First-principles data

Crystal; System; Theory; Remark; Electric quadrupole coupling constant C_Q of the ²H nucleus [MHz]; Asymmetry parameter η of the electric field gradient tensor
amorphous indium-gallium oxide (2:1 In:Ga); "H atom (of a hydroxyl; nearest O at 0.975 and 1.81 Å; its O has In at 2.11 Å (which has 6 O), In at 2.14 Å (6 O), In at 2.35 Å (6 O)) at interstitial H (charge -1; as a hydroxyl; nearest metals In at 2.4 Å, In at 2.5 Å, In at 2.5 Å, In at 2.6 Å and Ga at 3.0 Å)"; DFT (r2SCAN); "such values missed their lab check, which had only other elements; a learned potential made the glass; metals trap two of the electrons, and in HSE06 such forms are almost never as stable as charge +1; includes a lasting rearrangement of the glass"; 0.259; 0.05
amorphous gallium-zinc oxide (1:1 Ga:Zn); "H atom (of a hydroxyl; nearest O at 0.971 and 2.16 Å; its O has Ga at 1.85 Å (which has 4 O), Zn at 1.97 Å (4 O)) at interstitial H (charge +1; as a hydroxyl; nearest metals Ga at 2.4 Å, Zn at 2.6 Å, Ga at 2.7 Å, Zn at 2.9 Å and Ga at 3.1 Å)"; LAK on r²SCAN geometries; "such values missed their lab check, which had only other elements; a learned potential made the glass"; 0.277; 0.06
amorphous indium-zinc oxide (1:2 In:Zn); "H atom (neighbours Zn at 1.62 Å (which has 3 O), Zn at 1.63 Å (3 O); nearest O at 2.63 and 2.84 Å) at an O vacancy holding one H (charge -1; as H on metal; the missing O was bonded to 3 Zn; nearest metals Zn at 1.7 Å, Zn at 1.7 Å, Zn at 2.8 Å, Zn at 3.1 Å and In at 3.1 Å)"; LAK on r²SCAN geometries; "such values missed their lab check, which had only other elements; a learned potential made the glass; it may ionize in a larger cell; metals trap two of the electrons, and in HSE06 such forms are almost never as stable as charge +1; includes a lasting rearrangement of the glass"; 0.060; 0.81
amorphous In-Ga-Zn-O (In:Ga:Zn = 3:1:2); "H atom (neighbours In at 1.82 Å (which has 4 O), Zn at 1.98 Å (5 O); nearest O at 2.65 and 2.67 Å) at interstitial H (charge -1; as H on metal; nearest metals In at 1.8 Å, Zn at 2.0 Å, Ga at 2.7 Å, In at 2.8 Å and Zn at 2.9 Å)"; DFT (r2SCAN); "such values missed their lab check, which had only other elements; a learned potential made the glass; usually not the lowest form at this charge; includes a lasting rearrangement of the glass"; 0.040; 0.34
amorphous Ga-Zn oxide (Ga:Zn = 5:1); "H atom (neighbours Ga at 1.55 Å (which has 3 O); nearest O at 2.56 and 2.57 Å) at interstitial H (charge -1; as H on metal; nearest metals Ga at 1.5 Å, Ga at 2.5 Å, Ga at 2.8 Å, Ga at 2.9 Å and Ga at 2.9 Å)"; DFT (r2SCAN); "such values missed their lab check, which had only other elements; a learned potential made the glass; usually not the lowest form at this charge; includes a lasting rearrangement of the glass"; 0.084; 0.05
amorphous indium-gallium oxide (1:2 In:Ga); "H atom (neighbours In at 1.86 Å (which has 4 O), In at 1.97 Å (5 O); nearest O at 2.58 and 2.58 Å) at interstitial H (charge -1; as H on metal; nearest metals In at 1.9 Å, In at 2.0 Å, Ga at 3.2 Å, Ga at 3.2 Å and In at 3.5 Å)"; LAK on r²SCAN geometries; "such values missed their lab check, which had only other elements; a learned potential made the glass; usually not the lowest form at this charge; includes a lasting rearrangement of the glass"; 0.042; 0.54
amorphous In-Ga-Zn-O (In:Ga:Zn = 5:1:6); "H atom (neighbours In at 1.80 Å (which has 3 O), In at 2.05 Å (4 O); nearest O at 2.25 and 2.74 Å) at an O vacancy holding one H (charge -1; as H on metal; the missing O was bonded to 4 In; nearest metals In at 1.5 Å, In at 2.1 Å, In at 2.2 Å, In at 2.5 Å and Zn at 3.7 Å)"; HSE06 on r²SCAN geometries; "such values missed their lab check, which had only other elements; a learned potential made the glass; it may ionize in a larger cell; metals trap two of the electrons, and in HSE06 such forms are almost never as stable as charge +1"; 0.057; 0.14
amorphous In-Ga-Zn-O (In:Ga:Zn = 1:3:6); "H atom (of a hydroxyl; nearest O at 0.971 and 2.50 Å; its O has Zn at 1.99 Å (which has 4 O), Zn at 2.01 Å (4 O), Zn at 2.04 Å (4 O)) at interstitial H (charge +1; as a hydroxyl; nearest metals Zn at 2.5 Å, Zn at 2.5 Å, Zn at 2.6 Å, Ga at 3.1 Å and In at 3.6 Å)"; LAK on r²SCAN geometries; "such values missed their lab check, which had only other elements; a learned potential made the glass; includes a lasting rearrangement of the glass"; 0.283; 0.03
amorphous Ga2O3; "H atom (neighbours Ga at 1.54 Å (which has 3 O); nearest O at 2.46 and 2.55 Å) at an O vacancy holding one H (charge +1; as H on metal; the missing O was bonded to 3 Ga; nearest metals Ga at 1.8 Å, Ga at 2.1 Å, Ga at 2.4 Å, Ga at 3.2 Å and Ga at 3.5 Å)"; DFT (r2SCAN); "such values missed their lab check, which had only other elements; a learned potential made the glass"; 0.080; 0.03
amorphous In-Ga-Zn oxide (In:Ga:Zn = 2:3:1); "H atom (of a hydroxyl; nearest O at 1.029 and 1.49 Å; its O has Ga at 1.84 Å (which has 4 O), In at 2.13 Å (6 O)) at interstitial H (charge -1; as a hydroxyl; nearest metals Ga at 2.1 Å, Ga at 2.3 Å, In at 2.4 Å, Zn at 2.7 Å and Zn at 3.2 Å)"; HSE06 on r²SCAN geometries; "such values missed their lab check, which had only other elements; a learned potential made the glass; the structure isn't a minimum in HSE06; metals trap two of the electrons, and in HSE06 such forms are almost never as stable as charge +1"; 0.132; 0.29
amorphous In-Ga-Zn-O (In:Ga:Zn = 2:1:3); "H atom (of a hydroxyl; nearest O at 0.974 and 1.99 Å; its O has Ga at 2.00 Å (which has 5 O), Zn at 2.04 Å (4 O), In at 2.35 Å (6 O)) at interstitial H (charge +1; as a hydroxyl; nearest metals Ga at 2.4 Å, In at 2.5 Å, Zn at 2.6 Å, Zn at 2.7 Å and In at 3.2 Å)"; DFT (r2SCAN); "such values missed their lab check, which had only other elements; a learned potential made the glass; includes a lasting rearrangement of the glass"; 0.272; 0.04
amorphous indium-zinc oxide (1:3 In:Zn); "H atom (of a hydroxyl; nearest O at 0.969 and 2.41 Å; its O has Zn at 2.03 Å (which has 4 O), Zn at 2.11 Å (3 O), Zn at 2.16 Å (4 O)) at interstitial H (charge -1; as a hydroxyl; nearest metals Zn at 2.4 Å, Zn at 2.4 Å, Zn at 2.7 Å, Zn at 2.8 Å and Zn at 2.9 Å)"; DFT (r2SCAN); "such values missed their lab check, which had only other elements; a learned potential made the glass; it may ionize in a larger cell; metals trap two of the electrons, and in HSE06 such forms are almost never as stable as charge +1; includes a lasting rearrangement of the glass"; 0.297; 0.05